First-principles data

α-quartz SiO2 [P3221], As on Si's site next to F on O's site, charge -1, spin 1/2, about C1 symmetry, nucleus: Si with 4 O at 1.60 to 1.63 Å, 3.0 Å from the atom with the most spin
functional: HSE06
remark: this charge is never the stable one; the isotropic part lacks core polarization
weakest principal silicon-29 hyperfine coupling: -9.69 MHz
middle principal silicon-29 HFC value by magnitude: -9.98 MHz
²⁹Si principal hyperfine coupling constant of largest magnitude: -12.9 MHz

beta-Si3N4 [P63/m], Ti on Si's site next to a vacancy of N, charge -2, spin 1/2, on the N site with 3 Si at a mean 1.74 Å, about Cs symmetry, nucleus: Si with 4 N at 1.67 to 1.75 Å, 2.99 Å from the atom with the most spin, mean of 2 alike
functional: HSE06
remark: the isotropic part lacks core polarization
weakest principal silicon-29 hyperfine coupling: -11.6 MHz
middle principal silicon-29 HFC value by magnitude: -12.3 MHz
²⁹Si principal hyperfine coupling constant of largest magnitude: -14.0 MHz

4H-silicon carbide [P6₃mc, No. 186], O–B complex (O_{C}–B_{Si}), 4H polytype, charge 0, spin 1/2, on the hexagonal site of C and the quasi-cubic site of Si, about Cs symmetry, nucleus: Si with 4 C at 1.88 to 1.92 Å, 2.63 Å from the atom with the most spin
functional: HSE06
remark: the isotropic part lacks core polarization
weakest principal silicon-29 hyperfine coupling: -7.30 MHz
middle principal silicon-29 HFC value by magnitude: -8.20 MHz
²⁹Si principal hyperfine coupling constant of largest magnitude: -15.2 MHz

silicon-I, O–Pt complex (Oᵢ–Pt_{Si}), charge -1, spin 1/2, about Cs symmetry, nucleus: Si with 4 Si at 2.33 to 2.37 Å, 3.99 Å from the atom with the most spin, mean of 2 alike
functional: HSE06
remark: sensitive to the k-mesh; rough, as it's sensitive to the k-mesh; the isotropic part lacks core polarization
weakest principal silicon-29 hyperfine coupling: -13.8 MHz
middle principal silicon-29 HFC value by magnitude: -13.9 MHz
²⁹Si principal hyperfine coupling constant of largest magnitude: -22.5 MHz

orthorhombic disilicon dinitride oxide [Cmc2₁, No. 36], H–O complex (Hᵢ–O_{N}), charge -1, spin 1/2, about C1 symmetry, nucleus: Si with 1 O at 1.63 Å and 3 N at 1.73 Å, 4.99 Å from the atom with the most spin
functional: HSE06
remark: this charge is never the stable one; the isotropic part lacks core polarization
weakest principal silicon-29 hyperfine coupling: -23.2 MHz
middle principal silicon-29 HFC value by magnitude: -23.6 MHz
²⁹Si principal hyperfine coupling constant of largest magnitude: -27.4 MHz

zincblende Si₀.₅Ge₀.₅ [F4̄3m, No. 216], vacancy–B complex (V_{Si}–B_{Si}), an ordered alloy, charge 0, spin 1/2, about Cs symmetry, nucleus: Si with 4 Ge at 2.41 Å, 6.1 Å from the atom with the most spin
functional: HSE06
remark: the isotropic part lacks core polarization
weakest principal silicon-29 hyperfine coupling: -7.95 MHz
middle principal silicon-29 HFC value by magnitude: -8.48 MHz
²⁹Si principal hyperfine coupling constant of largest magnitude: -13.6 MHz

tetragonal zirconium orthosilicate [I4₁/amd, No. 141], vacancy on the Si sublattice, charge -3, spin 1/2, about Cs symmetry, nucleus: Si with 4 O at 1.62 to 1.63 Å, 3.74 Å from the atom with the most spin
functional: HSE06
remark: this charge is never the stable one; the isotropic part lacks core polarization
weakest principal silicon-29 hyperfine coupling: -21.9 MHz
middle principal silicon-29 HFC value by magnitude: -22.2 MHz
²⁹Si principal hyperfine coupling constant of largest magnitude: -30.3 MHz